DFT results

* Ag2HgSnSe3S (Cm), conduction-band electrons: r²SCAN with spin–orbit coupling (remark: The undoped crystal's own electrons and holes change the coefficient by 10 μV/K or more up to 10¹⁸ per cm³ at 600 K and up to 10¹⁹ at 900 K, and the second set's often at heavier doping and lower temperature too. Those values hang on the gap, and on giving electrons and holes the same relaxation time. r2SCAN usually makes a gap too narrow. HSE06 gives these bands a gap of 0.57 eV) peak τ-scaled power factor σS²/τ at room temperature 0.90 ×10¹⁰ W/(m K² s), peak τ-scaled power factor σS²/τ at 600 K 2.7 ×10¹⁰ W/(m K² s), peak τ-scaled power factor σS²/τ at 900 K 7.3 ×10¹⁰ W/(m K² s)
* BaSeO4 (Pnma): r2SCAN meta-GGA (remark: without LO-TO splitting) highest-frequency Γ mode without LO–TO splitting 935 cm⁻¹